An added Au atom in TiSi [Pnma] (having taken the site of one Si, which it pushed off) was studied in r2SCAN meta-GGA, where its Bader charge on Au equals -1.85 e, its local magnetic moment on Au equals 0 Bohr magnetons, its V_rel equals 25.4 Å3, its nearest Au–Si separation equals 2.30 Å and its nearest Au–Ti separation equals 2.66 Å.
Within r2SCAN meta-GGA, interstitial Au in amorphous Si3N4 (charge +3, mean over cells' lowest sites) (remark: a learned potential made the glass; charge or spin leaves the guest in some cells; the guest binds to a flaw of the glass in some cells) is found to have a Bader charge of Au of 0.62 e and a spin moment of the whole cell (N↑ − N↓) of 0.5 Bohr magnetons.
Au migration by the vacancy mechanism in OsAl [Pm-3m] (on Os's site, paired with a vacancy of Os) was studied in r2SCAN meta-GGA, where its net atomic charge of Au from Bader analysis, lowest-energy state equals -1.70 e, its magnetic moment of Au in the lowest-energy state equals 0 Bohr magnetons, its defect relaxation volume in the ground state equals 1.9 Å3, its shortest Au–Al interatomic distance in the most stable configuration equals 2.68 Å and its shortest Au–Os interatomic distance in the most stable configuration equals 2.96 Å.
Gold diffusion via vacancies in IrSi [Pnma] (on Ir's site, paired with a vacancy of Ir, axes b < a < c) was studied in r2SCAN meta-GGA, where its Bader atomic charge of gold in the transition-state configuration equals -0.75 e, its m_Au at the TS equals 0 Bohr magnetons, its saddle-point relaxation volume equals 1.5 Å3, its closest Au-Si contact in the saddle-point configuration equals 2.52 Å and its closest Au-Ir contact in the saddle-point configuration equals 2.76 Å.
Within r2SCAN meta-GGA, gold diffusion via vacancies in Os [P63/mmc] (on Os's site, paired with a vacancy of Os) is found to have a Bader atomic charge of gold in the transition-state configuration of -0.39 e, a m_Au at the TS of 0 Bohr magnetons, a saddle-point relaxation volume of 1.9 Å3 and a closest Au-Os contact in the saddle-point configuration of 2.69 Å.